Simulation summary

At the r2SCAN+rVV10 level, the reaction Al(CH3)3(g) → Al(CH3)2* + CH3* (dissociative adsorption; the two halves go to the two atoms of one dimer) at whichever two nearby dimer atoms give the lowest path (bare Ge and bare Ge) on clean Ge(001)-2×1 (2.56 nm² cell) (remark: not checked against measurements) shows a product energy referenced to the separated reactants of -1.94 eV.
At the optB88-vdW//rev-vdW-DF2 level, the Langmuir–Hinshelwood step N2H4* + I* → NH2NH* + HI* on the (110) surface of Mo precovered with 5.3 I per nm² (surface cell area 1.12 nm²) (remark: not checked against measurements; the layer rearranges into a higher form than its reference, and a lower one may exist) shows a surface reaction energy ΔE, each adsorbate in its own cell of 0.80 eV.
At the RPBE//rev-vdW-DF2 level, the elementary step NH3(ads) + I(ads) → NH2(ads) + HI(ads) on the Al-terminated (10-11) surface of Ni2Al3 (remark: not checked against measurements) shows a surface reaction energy ΔE, each adsorbate in its own cell of 1.32 eV.
At the rev-vdW-DF2//r2SCAN+rVV10 level, the reaction O-Sb(OEt)2* → O-Sb(OH)(OEt)* + CH2=CH2 (alkene elimination; following O-H* + Sb(OEt)3 → O-Sb(OEt)2* + EtOH; the grafted Sb is bonded to one O of the surface) on α-cristobalite SiO2(101) with 4.9 single silanols per nm² (1.63 nm² cell) (remark: not checked against measurements) shows an E_rxn to fully separated products of 1.20 eV, an energy of reaction to the separated products, best of the sites examined of 0.82 eV, an energy of reaction to the adsorbed products (desorption not included) of 0.83 eV and a desorption energy of the volatile product of 0.37 eV.
According to r2SCAN+rVV10//rev-vdW-DF2, the reaction Al(iPr-amd)(CH3)2* → Al(CH3)2* + iPr-amd* on Al/Cu-terminated θ-CuAl2(101) (iPr-amd: N,N'-diisopropylacetamidinate) (remark: this method puts whole depositions too far uphill) has a surface reaction energy ΔE, each adsorbate in its own cell of -0.08 eV.
According to RPBE//rev-vdW-DF2, the reaction Al(C2H5)2(EtCp)* → Al(C2H5)2* + (EtCp)* on Al/Ru-terminated RuAl(110) (remark: this method puts whole depositions too far uphill; an adsorbate's ring lies on the surface, and has nearly left its metal) has a surface reaction energy ΔE, each adsorbate in its own cell of -0.75 eV.
According to r2SCAN on r2SCAN+rVV10 geometries, the reaction Al-O + HF → Al-F + H-O of one molecule with one Al-O bond in amorphous MgAl2O4 (at one 1.84 Å bond picked for a low transition state, with the attacked Al bonded to 5 O, and the leaving O to 2 Al and 1 Mg at angles of 94° and 141° to the bond) (remark: the same calculation in r2SCAN+rVV10 missed its lab check on reaction energies; a learned potential made the glass; other bonds change too; the search is unsure in glasses with a metal; the attacked bond doesn't fully break) has an energy of reaction from the separated gas molecule and glass, negative when energetically favored of -1.22 eV.
According to rev-vdW-DF2 on r2SCAN+rVV10 geometries, the reaction P-O + H2S → P-SH + H-O of one molecule with one P-O bond in borophosphosilicate glass with three B and two P to 14 Si (modelled as Si28B6P4O75) (at one 1.57 Å bond picked as typical, with the attacked P bonded to 4 O, and the leaving O to 1 P and 1 Si at an angle of 123° to the bond) (remark: the same calculation in r2SCAN+rVV10 missed its lab check on reaction energies; the glass is a bond-switching model) has an energy of reaction from the separated gas molecule and glass, negative when energetically favored of 0.48 eV.